DFT results

We ran r2SCAN+rVV10 shifted to the HSE06 gap on C₈H₂₄F₆N₇NiP (No. 2) and found that its onset of direct absorption at 1 per μm is 4.77 eV, its calculated onset above band gap is 0.02 eV, its onset of direct absorption at 10 per μm is 5.08 eV, its direct absorption at 589 nm is 0.00 per μm and its efficiency of an ideal solar cell 0.5 μm thick by direct absorption is 0.0 %.
We ran r2SCAN+rVV10 on C₁₀H₁₂N₂O₁₁S₂U (No. 2) and found that its nearest neighbours (H–O) is 0.98 Å, its nearest neighbours (N–H) is 1.02 Å, its nearest neighbours (H–C) is 1.08 Å, its nearest neighbours (C–C) is 1.37 Å, its nearest neighbours (O–S) is 1.45 Å and its nearest neighbours (U–O) is 1.78 Å.
We ran DFT (r2SCAN) on Mg₄TaRh₅ (No. 123) and found that its shear modulus is 69.2 GPa, its Young's modulus is 178 GPa, its Poisson ratio is 0.29, its density is 8.70 g/cm³, its hydrostatic bulk modulus is 139 GPa and its universal anisotropy index is 0.16.
When fluorite-type cobalt(II) fluoride is calculated with r2SCAN+U, the gap slope with pressure is 21.0 meV/GPa, the calculated gap slope with log volume is -2.91 eV, the calculated least direct gap slope with log volume is -0.26 eV, the log moment slope with log volume is 0.04 and the hydrostatic bulk modulus is 139 GPa. As measured, CoF2 (rutile, P42/mnm) has a bulk modulus of 110.41 GPa (298 K, adiabatic, Hill average from single-crystal elastic constants, ultrasonic pulse).
We ran r2SCAN+rVV10 on Tl₄PbCl₆ (No. 167) and found that its field gradient Vzz (Pb) is -0.86 ×10²¹ V/m², its field gradient's asymmetry (Pb) is 0.00, its field gradient Vzz (Cl) is 3.72 ×10²¹ V/m², its field gradient's asymmetry (Cl) is 0.49, its quadrupole coupling size (Cl) is 7.36 MHz and its highest NQR line (Cl) is 3.82 MHz.
We ran DFT (r2SCAN) on Cu₅PdS₄ (No. 59) and found that its absorption of a small sphere in water (400 to 700 nm) is 20 μm²/μm³ and its absorption of a small sphere in water (700 to 1350 nm) is 13 μm²/μm³.
When Sr₂Co(BO₃)₂ (No. 12) is calculated with r2SCAN+U, the elastic constant (C11) is 206 GPa, the elastic constant (C12) is 88.3 GPa, the elastic constant (C13) is 61.4 GPa, the elastic constant (C22) is 280 GPa, the elastic constant (C23) is 58.8 GPa and the elastic constant (C33) is 144 GPa.
When C₁₆H₁₆N₂OS (No. 2) is calculated with r2SCAN + SOC, the r2SCAN gap with the coupling is 2.56 eV.
When MnC₂O₄·3H₂O (No. 54) is calculated with r2SCAN+U+rVV10, the field gradient Vzz (Mn) is -0.40 ×10²¹ V/m², the field gradient's asymmetry (Mn) is 0.58, the quadrupole coupling size (Mn) is 3.23 MHz, the highest NQR line (Mn) is 0.915 MHz, the field gradient Vzz (C) is 3.87 ×10²¹ V/m² and the field gradient's asymmetry (C) is 0.30.
We ran DFT (r2SCAN) on ScAgIn₂ (No. 123) (remark: metallic, and in good metals electrons carry most of the heat) and found that its bulk over shear modulus is 2.04, its longitudinal sound speed is 4.10 km/s, its transverse sound speed is 2.23 km/s, its mean sound speed is 2.49 km/s, its Debye temperature is 269 K and its minimum lattice thermal conductivity is 0.63 W/(m K).
When Y₃Pd₂Sn₃ (No. 63) is calculated with DFT (r2SCAN), the unscreened plasma energy of free electrons is 2.57 eV, the least unscreened plasma energy over polarisations is 1.89 eV, the lowest plasmon is 13.50 eV, the sunlight absorbed by an opaque piece is 49 %, the daylight through a 10 nm film is 30 % and the width of hyperbolic range is 0.00 eV.
We ran DFT (r2SCAN) on Sr2PtCu3As4 (P-4m2) and found that its plasma frequency is 4.40 eV, its rms Fermi velocity is 5.91 ×10⁵ m/s, its resistivity times mean free path is 16.9 ×10⁻¹⁶ Ω m², its lowest plasma frequency is 2.92 eV, its highest plasma frequency is 4.97 eV and its resistivity times mean free path along best axis is 13.8 ×10⁻¹⁶ Ω m².
We ran r2SCAN+rVV10 on KMg4Sb3 (P4/mmm) and found that its electron mass (in the ab plane) is 0.33 m_e and its electron mass (along c) is 0.74 m_e.
We ran DFT (r2SCAN) on Y₂MnIr₃P₄ (No. 115) and found that its field gradient Vzz (Y) is 1.00 ×10²¹ V/m², its field gradient's asymmetry (Y) is 0.46, its field gradient Vzz (Mn) is 0.35 ×10²¹ V/m², its field gradient's asymmetry (Mn) is 0.58, its quadrupole coupling size (Mn) is 2.79 MHz and its highest NQR line (Mn) is 0.790 MHz.
We ran DFT (r2SCAN) on LaRh₃Bi (No. 74) and found that its nearest neighbours (La–Rh) is 2.68 Å and its nearest neighbours (Rh–Bi) is 2.70 Å.
We ran DFT (r2SCAN) on Ti₅NbIr₂ (No. 115) and found that its mean Bader charge (Ti) is 1.04 e, its mean Bader charge (Nb) is 0.38 e and its mean Bader charge (Ir) is -2.79 e.